Relaxed structures from a DFT study of S on Sb's site at the Sb core of the 30° Shockley partial in AlSb (F-43m)

They can include metastable forms and reference structures, such as a clean host or a free molecule. Learned potentials proposed many of the starting structures, and made any amorphous part.

The defect in the dipole's cell (Al288SSb287, charge -2, net moment 1 μB), relaxed in r2SCAN:
576
Lattice="23.3494 -21.4254 1.0394 22.1577 21.4254 -0.9375 0 0 17.4789" pbc="T T T"
Sb 13.611 10.239 -0.399
Al 16.15 11.125 -0.262
Al 31.302 11.182 -0.324
Sb 18.719 6.673 -0.213
Sb 26.313 6.679 -0.178
Al 21.249 7.56 -0.175
Al 28.827 7.576 -0.235
Sb 21.231 10.237 -0.188
Sb 28.799 10.251 -0.238
Al 23.758 11.131 -0.181
Sb 16.182 13.809 -0.231
Al 18.722 14.695 -0.151
Al 26.295 14.706 -0.175
Al 18.773 3.995 -0.14
Al 26.382 4.005 -0.12
Sb 23.771 13.806 -0.14
Sb 18.79 17.372 -0.057
Sb 26.337 17.38 -0.089
Al 24 0.435 0.032
Al 21.33 18.279 -0.026
Sb 13.878 -0.474 0.117
Al 16.391 0.434 0.054
Al 14.09 -3.133 0.271
Al 29.267 -3.118 0.251
Sb 31.912 -7.564 0.421
Sb 34.463 -3.909 0.416
Al 11.631 -6.654 0.506
Al 34.444 -6.615 0.523
Sb 11.583 -3.975 0.493
Sb 9.136 -7.585 0.65
Al 6.701 -3.144 0.772
Al 37.025 -3.064 0.913
Sb 6.929 -0.476 0.991
Al 4.428 0.451 1.063
Sb 44.872 -0.465 1.192
Al 42.383 0.45 1.246
Sb 4.644 3.126 1.328
Sb 37.192 -0.403 1.371
Al 7.225 3.959 1.418
Sb 7.256 6.653 1.514
Al 37.578 4.085 1.62
Sb 37.62 6.747 1.658
Al 9.798 7.536 1.695
Sb 12.348 2.975 1.834
Sb 35.07 3.264 1.811
Al 32.586 7.637 1.805
Sb 32.567 10.298 1.833
Al 12.344 11.167 1.759
Al 14.902 3.924 1.95
Sb 14.878 6.625 1.866
Sb 30.094 6.69 1.939
Sb 17.418 10.223 1.935
Al 30.156 4.013 2.004
Sb 22.528 6.676 2.015
Al 17.417 7.535 1.956
Al 25.049 7.57 2.007
Sb 25.026 10.246 1.999
Al 19.954 11.119 1.993
Al 27.546 11.149 1.957
Sb 19.98 13.8 2.034
Sb 27.552 13.825 1.997
Sb 32.738 -0.451 2.117
Sb 20.07 3.113 2.06
Sb 27.651 3.112 2.068
Al 22.591 4.001 2.076
Al 22.512 14.698 2.053
Sb 22.573 17.375 2.146
Al 25.105 18.285 2.12
Sb 17.707 -0.453 2.233
Sb 25.298 -0.459 2.216
Al 20.214 0.442 2.212
Al 27.807 0.438 2.179
Al 12.497 0.306 2.29
Sb 20.4 -18.295 2.4
Al 22.925 -17.394 2.367
Sb 22.994 -14.716 2.446
Al 22.99 -6.689 2.446
Sb 22.927 -4.016 2.369
Al 17.854 -3.123 2.381
Al 25.447 -3.13 2.377
Al 17.974 -13.801 2.506
Al 25.525 -13.828 2.461
Sb 17.978 -11.131 2.53
Sb 25.549 -11.149 2.486
Al 28.085 -10.27 2.537
Al 20.495 -10.247 2.483
Sb 20.471 -7.575 2.46
Sb 28.074 -7.59 2.501
Al 15.414 -6.689 2.528
Sb 15.354 -4.022 2.46
Sb 30.563 -4.013 2.478
Al 33.089 -3.076 2.531
Al 12.925 -10.241 2.649
Al 30.606 -6.692 2.581
Al 35.052 0.724 2.618
Sb 33.167 -11.187 2.688
Sb 12.9 -7.573 2.659
Sb 35.715 -7.558 2.741
Al 10.395 -3.032 2.718
S 10.398 -0.691 2.682
Al 7.912 -6.691 2.861
Sb 7.92 -4.015 2.946
Al 38.265 -6.702 2.982
Sb 38.324 -4.021 3.074
Al 40.888 -3.144 3.176
Sb 3.121 -0.458 3.213
Al 8.322 0.325 3.162
Al 0.621 0.453 3.291
Sb 41.142 -0.474 3.412
Al 38.648 0.4 3.513
Sb 8.539 3.006 3.597
Sb 38.801 3.102 3.753
Sb 11.073 6.617 3.914
Al 36.361 7.638 3.854
Al 11.08 3.914 3.963
Al 33.866 4.19 4.005
Sb 33.826 6.83 3.996
Al 13.606 7.543 4.027
Sb 13.612 10.242 3.969
Al 31.31 11.159 4.041
Al 28.831 7.579 4.129
Sb 28.799 10.25 4.131
Al 16.15 11.132 4.108
Sb 16.176 13.819 4.14
Sb 16.244 3.099 4.169
Sb 31.424 3.114 4.175
Al 18.774 3.993 4.224
Al 26.38 4.001 4.246
Sb 18.718 6.67 4.155
Sb 26.317 6.677 4.189
Al 21.248 7.558 4.192
Sb 21.231 10.235 4.179
Al 23.757 11.13 4.187
Sb 23.772 13.806 4.227
Al 18.718 14.7 4.221
Al 26.296 14.706 4.199
Al 31.518 0.416 4.326
Sb 23.869 3.109 4.27
Sb 18.78 17.378 4.323
Sb 26.338 17.38 4.286
Al 21.322 18.283 4.345
Sb 21.512 -0.452 4.397
Sb 29.019 -0.459 4.407
Al 16.402 0.431 4.388
Al 24.019 0.436 4.386
Sb 24.178 -18.293 4.541
Al 21.646 -3.124 4.539
Sb 13.895 -0.486 4.455
Al 19.147 -17.399 4.602
Al 26.725 -17.403 4.557
Sb 26.79 -14.722 4.644
Al 21.735 -13.825 4.638
Sb 24.261 -7.583 4.64
Al 19.2 -6.685 4.641
Sb 19.137 -4.014 4.566
Sb 26.731 -4.027 4.585
Al 29.254 -3.123 4.628
Sb 19.215 -14.719 4.674
Al 29.336 -13.849 4.721
Sb 29.364 -11.159 4.735
Sb 21.753 -11.147 4.665
Al 24.278 -10.259 4.666
Al 16.715 -10.242 4.721
Sb 16.688 -7.576 4.703
Al 26.79 -6.702 4.671
Al 14.095 -3.148 4.656
Sb 14.2 -11.127 4.81
Sb 31.916 -7.563 4.791
Sb 34.48 -3.908 4.781
Al 31.903 -10.262 4.85
Al 11.639 -6.689 4.858
Al 34.449 -6.616 4.89
Sb 11.598 -4.016 4.876
Sb 9.139 -7.603 5.026
Al 6.702 -3.137 5.182
Al 35.106 0.724 5.234
Al 37.063 -3.098 5.261
Sb 6.939 -0.466 5.328
Al 4.43 0.449 5.385
Sb 44.845 -0.459 5.561
Al 42.342 0.448 5.64
Sb 37.416 -0.47 5.721
Sb 4.645 3.121 5.694
Al 7.224 3.947 5.775
Sb 7.258 6.645 5.862
Al 37.602 4.089 5.951
Sb 37.625 6.75 6.013
Sb 35.111 3.241 6.133
Al 9.798 7.531 6.071
Al 12.343 11.165 6.129
Sb 12.413 3.047 6.204
Sb 14.903 6.664 6.239
Al 32.578 7.644 6.21
Sb 32.565 10.3 6.219
Al 14.941 3.976 6.327
Al 30.145 4.015 6.341
Sb 30.087 6.691 6.308
Al 17.437 7.558 6.327
Sb 17.429 10.239 6.301
Al 27.533 11.124 6.329
Sb 20.071 3.112 6.427
Sb 27.642 3.111 6.437
Al 22.592 3.997 6.445
Sb 22.525 6.671 6.383
Al 25.045 7.56 6.373
Sb 25.014 10.233 6.368
Al 19.963 11.126 6.362
Sb 19.986 13.803 6.4
Sb 27.526 13.791 6.373
Al 22.516 14.701 6.421
Sb 32.952 -0.39 6.472
Sb 22.574 17.377 6.511
Al 25.103 18.29 6.492
Sb 17.729 -0.455 6.571
Sb 25.268 -0.463 6.596
Al 12.634 0.394 6.647
Al 20.231 0.44 6.561
Al 27.766 0.437 6.575
Al 22.92 -17.396 6.738
Sb 22.921 -4.017 6.738
Al 17.867 -3.125 6.744
Al 25.441 -3.133 6.747
Sb 20.39 -18.296 6.773
Sb 22.992 -14.717 6.816
Al 25.524 -13.827 6.829
Sb 20.467 -7.574 6.829
Al 22.986 -6.689 6.816
Sb 15.374 -4.034 6.83
Sb 30.587 -3.99 6.843
Al 17.978 -13.798 6.87
Sb 17.977 -11.13 6.897
Sb 25.551 -11.146 6.854
Al 28.088 -10.266 6.908
Al 20.494 -10.246 6.851
Sb 28.083 -7.581 6.871
Al 15.422 -6.701 6.895
Al 30.617 -6.676 6.949
Al 33.119 -3.04 6.889
Al 12.934 -10.27 7.009
Sb 12.92 -7.614 7.004
Sb 33.167 -11.191 7.059
Sb 35.711 -7.558 7.113
Al 10.394 -3.221 7.148
Al 7.88 -6.737 7.238
Sb 7.887 -4.085 7.337
Al 38.258 -6.699 7.361
Sb 38.305 -4.015 7.468
Al 40.866 -3.132 7.554
Sb 10.438 -0.641 7.637
Sb 3.134 -0.453 7.555
Al 8.06 0.431 7.615
Al 0.638 0.453 7.633
Sb 41.052 -0.453 7.815
Al 38.548 0.482 7.962
Sb 8.476 3.078 7.992
Sb 38.781 3.159 8.135
Al 36.365 7.613 8.222
Al 11.068 3.889 8.331
Al 33.863 4.062 8.349
Sb 11.07 6.602 8.289
Sb 13.611 10.243 8.339
Sb 33.851 6.732 8.355
Al 13.601 7.544 8.397
Al 31.296 11.161 8.417
Sb 16.27 3.104 8.539
Sb 31.386 3.137 8.534
Sb 18.728 6.68 8.526
Al 28.824 7.564 8.503
Sb 28.793 10.235 8.502
Al 16.152 11.128 8.476
Sb 16.181 13.811 8.506
Al 31.597 0.473 8.616
Sb 23.868 3.107 8.642
Al 18.788 4.004 8.596
Al 26.38 4 8.618
Sb 26.309 6.673 8.56
Al 21.255 7.563 8.563
Sb 21.231 10.239 8.55
Al 23.757 11.13 8.558
Sb 23.764 13.805 8.6
Al 18.721 14.698 8.585
Al 26.285 14.705 8.571
Sb 29.088 -0.45 8.744
Sb 18.786 17.374 8.679
Sb 26.326 17.378 8.659
Al 21.325 18.282 8.709
Sb 14.045 -0.473 8.804
Sb 21.497 -0.454 8.771
Al 16.514 0.434 8.769
Al 24.001 0.434 8.765
Sb 24.181 -18.293 8.907
Al 26.726 -17.4 8.926
Sb 19.136 -4.016 8.938
Al 21.644 -3.125 8.911
Al 19.145 -17.39 8.976
Sb 19.211 -14.711 9.046
Sb 26.791 -14.72 9.009
Al 21.733 -13.82 9.008
Sb 21.752 -11.142 9.035
Al 24.278 -10.255 9.034
Sb 24.262 -7.578 9.009
Al 19.197 -6.688 9.013
Al 26.792 -6.695 9.039
Sb 26.736 -4.018 8.952
Al 14.108 -3.147 9.015
Al 29.264 -3.118 8.99
Al 29.343 -13.866 9.085
Sb 29.366 -11.171 9.101
Al 16.71 -10.254 9.093
Sb 16.686 -7.585 9.076
Sb 14.198 -11.15 9.181
Al 31.901 -10.263 9.219
Sb 31.912 -7.564 9.161
Al 11.684 -6.814 9.237
Sb 11.675 -4.191 9.247
Sb 34.464 -3.908 9.155
Al 34.444 -6.615 9.262
Sb 9.14 -7.613 9.398
Al 6.682 -3.116 9.548
Al 37.027 -3.062 9.651
Sb 6.776 -0.441 9.787
Al 4.31 0.459 9.802
Sb 44.872 -0.462 9.903
Al 42.384 0.45 9.971
Sb 37.198 -0.401 10.11
Sb 4.62 3.128 10.075
Al 7.202 3.967 10.179
Sb 7.248 6.66 10.253
Al 37.577 4.091 10.36
Sb 37.615 6.754 10.402
Al 9.796 7.532 10.44
Al 32.583 7.626 10.545
Al 12.343 11.168 10.499
Sb 12.43 3.042 10.571
Sb 35.07 3.265 10.551
Sb 14.907 6.669 10.605
Sb 32.569 10.282 10.572
Al 14.95 3.983 10.688
Al 30.153 4.006 10.744
Sb 30.091 6.681 10.68
Al 17.439 7.562 10.696
Al 25.046 7.562 10.747
Sb 17.428 10.242 10.674
Sb 25.015 10.234 10.738
Al 19.961 11.129 10.733
Al 27.533 11.126 10.696
Sb 27.529 13.793 10.737
Sb 20.077 3.115 10.8
Sb 27.646 3.108 10.809
Al 22.594 4 10.816
Sb 22.527 6.674 10.755
Sb 19.977 13.806 10.773
Al 22.506 14.7 10.793
Sb 10.349 -0.672 10.893
Sb 32.74 -0.449 10.857
Al 27.799 0.435 10.92
Sb 22.557 17.375 10.886
Al 25.082 18.286 10.862
Sb 17.765 -0.454 10.977
Sb 25.287 -0.459 10.959
Al 12.746 0.387 10.975
Al 20.252 0.444 10.955
Sb 20.397 -18.295 11.136
Al 22.921 -17.392 11.101
Sb 22.923 -4.014 11.11
Al 17.873 -3.126 11.121
Al 25.444 -3.131 11.117
Sb 22.993 -14.715 11.182
Al 17.972 -13.8 11.247
Al 25.524 -13.826 11.195
Sb 25.548 -11.147 11.222
Al 20.492 -10.245 11.223
Sb 20.465 -7.572 11.202
Sb 28.074 -7.591 11.238
Al 22.986 -6.688 11.186
Sb 15.379 -4.032 11.197
Sb 30.562 -4.012 11.218
Sb 17.973 -11.13 11.273
Al 28.085 -10.273 11.272
Al 15.425 -6.7 11.268
Al 30.605 -6.691 11.32
Al 33.089 -3.075 11.271
Sb 33.167 -11.189 11.428
Al 12.944 -10.302 11.396
Sb 12.94 -7.656 11.41
Al 10.417 -3.246 11.419
Al 35.056 0.724 11.357
Sb 35.716 -7.556 11.48
Al 7.88 -6.727 11.602
Al 38.266 -6.7 11.721
Sb 7.896 -4.074 11.689
Sb 38.325 -4.02 11.812
Al 40.889 -3.142 11.915
Sb 3.039 -0.457 11.96
Al 8.19 0.364 12.012
Al 0.563 0.457 12.031
Sb 41.155 -0.471 12.149
Al 38.657 0.401 12.251
Sb 8.504 3.043 12.361
Sb 38.801 3.104 12.492
Al 36.362 7.637 12.61
Al 11.077 3.89 12.694
Al 33.866 4.189 12.747
Sb 11.075 6.603 12.653
Sb 33.826 6.829 12.74
Sb 13.612 10.247 12.709
Al 13.604 7.548 12.763
Al 16.15 11.136 12.848
Al 31.308 11.147 12.779
Sb 16.264 3.108 12.907
Sb 31.423 3.113 12.916
Sb 18.726 6.678 12.895
Sb 26.315 6.673 12.93
Al 21.253 7.562 12.933
Al 28.829 7.572 12.87
Sb 21.231 10.238 12.919
Sb 28.797 10.241 12.869
Al 23.756 11.129 12.927
Sb 16.175 13.822 12.881
Al 26.285 14.703 12.934
Sb 23.866 3.107 13.014
Al 18.785 4.002 12.965
Al 26.378 3.998 12.988
Sb 23.764 13.803 12.967
Al 18.717 14.702 12.963
Sb 26.327 17.375 13.017
Sb 29.017 -0.459 13.147
Al 16.477 0.438 13.135
Al 24.015 0.435 13.137
Al 31.517 0.416 13.066
Sb 18.777 17.379 13.065
Al 21.317 18.285 13.089
Sb 14.004 -0.469 13.199
Sb 21.506 -0.451 13.162
Sb 24.161 -18.29 13.281
Al 19.147 -17.399 13.341
Al 26.705 -17.39 13.297
Sb 19.137 -4.011 13.317
Sb 26.729 -4.027 13.325
Al 21.646 -3.122 13.286
Sb 19.215 -14.718 13.414
Sb 26.783 -14.712 13.383
Al 21.736 -13.825 13.377
Sb 21.752 -11.146 13.404
Al 24.278 -10.259 13.405
Sb 24.259 -7.583 13.379
Al 19.198 -6.683 13.389
Al 26.789 -6.704 13.41
Al 14.102 -3.141 13.373
Al 29.253 -3.123 13.367
Al 29.332 -13.844 13.462
Sb 29.363 -11.155 13.474
Al 16.713 -10.24 13.468
Sb 16.686 -7.573 13.454
Sb 31.916 -7.563 13.53
Sb 34.481 -3.908 13.52
Sb 14.201 -11.129 13.584
Al 31.903 -10.262 13.589
Al 11.671 -6.761 13.592
Al 34.45 -6.616 13.63
Sb 11.648 -4.122 13.599
Sb 9.146 -7.621 13.755
Al 6.683 -3.124 13.903
Al 37.065 -3.098 14.001
Al 35.111 0.723 13.973
Sb 6.763 -0.451 14.13
Al 4.306 0.464 14.144
Sb 44.84 -0.459 14.325
Al 42.338 0.446 14.392
Sb 4.62 3.131 14.431
Sb 37.424 -0.471 14.459
Al 7.203 3.968 14.517
Sb 7.247 6.661 14.612
Al 37.604 4.087 14.696
Sb 37.628 6.748 14.765
Al 9.796 7.528 14.804
Sb 12.427 3.045 14.94
Sb 35.113 3.24 14.874
Al 12.342 11.165 14.87
Sb 10.272 -0.601 15.01
Sb 14.905 6.671 14.974
Al 32.58 7.647 14.953
Sb 17.43 10.242 15.042
Sb 32.565 10.305 14.963
Al 14.941 3.986 15.055
Al 30.145 4.017 15.082
Sb 22.524 6.672 15.125
Sb 30.088 6.694 15.051
Al 17.438 7.561 15.064
Al 25.046 7.561 15.115
Sb 25.016 10.234 15.107
Al 19.964 11.127 15.102
Al 27.535 11.128 15.065
Sb 19.986 13.804 15.141
Sb 27.531 13.796 15.102
Sb 32.955 -0.39 15.21
Sb 20.068 3.112 15.173
Sb 27.642 3.112 15.178
Al 22.59 3.997 15.189
Al 22.516 14.702 15.162
Al 25.104 18.29 15.225
Sb 25.269 -0.463 15.343
Al 12.653 0.381 15.343
Al 20.215 0.441 15.332
Al 27.767 0.438 15.317
Sb 22.575 17.377 15.252
Sb 17.706 -0.449 15.365
Sb 20.386 -18.297 15.514
Al 22.914 -17.394 15.481
Sb 22.921 -4.017 15.483
Al 17.86 -3.119 15.494
Al 25.441 -3.133 15.49
Sb 22.991 -14.716 15.557
Al 17.979 -13.798 15.612
Al 25.523 -13.825 15.572
Sb 17.978 -11.129 15.642
Sb 25.551 -11.145 15.595
Al 28.088 -10.265 15.649
Al 20.495 -10.246 15.594
Sb 20.468 -7.574 15.574
Sb 28.084 -7.581 15.61
Al 15.413 -6.687 15.643
Al 22.987 -6.69 15.558
Sb 15.362 -4.02 15.569
Sb 30.588 -3.99 15.582
Al 33.119 -3.041 15.628
Al 30.618 -6.675 15.687
Al 10.379 -3.109 15.744
Sb 33.167 -11.193 15.798
Al 12.928 -10.244 15.781
Sb 12.905 -7.58 15.798
Sb 35.711 -7.559 15.854
Al 7.885 -6.728 15.954
Sb 7.906 -4.077 16.036
Al 38.258 -6.699 16.103
Sb 38.305 -4.016 16.211
Al 40.867 -3.134 16.298
Al 8.215 0.392 16.284
Sb 3.123 -0.455 16.351
Al 0.631 0.452 16.41
Sb 41.053 -0.456 16.567
Al 38.549 0.478 16.706
Sb 8.481 3.06 16.71
Sb 38.783 3.153 16.877
Al 11.05 3.888 17.044
Sb 11.069 6.601 17.024
Al 36.363 7.621 16.969
Al 33.865 4.065 17.089
Sb 33.852 6.736 17.096
Al 13.599 7.538 17.134
Sb 16.245 3.102 17.276
Sb 31.388 3.139 17.274
Al 31.601 0.475 17.354
Sb 23.87 3.109 17.384
Sb 21.495 -0.454 17.526
Sb 29.093 -0.45 17.482
Sb 24.179 -18.292 17.651
Al 19.146 -17.392 17.718
Al 26.723 -17.397 17.666
Al 21.735 -13.822 17.749
Sb 24.265 -7.579 17.748
Sb 19.131 -4.015 17.684
Sb 26.74 -4.018 17.692
Al 21.641 -3.125 17.655
Sb 19.214 -14.713 17.786
Sb 26.79 -14.718 17.756
Al 29.34 -13.858 17.833
Sb 29.365 -11.166 17.846
Sb 21.755 -11.144 17.775
Al 24.281 -10.256 17.776
Al 16.709 -10.246 17.835
Sb 16.682 -7.577 17.819
Al 19.195 -6.687 17.756
Al 26.795 -6.696 17.778
Sb 14.195 -11.138 17.939
Al 31.901 -10.263 17.957
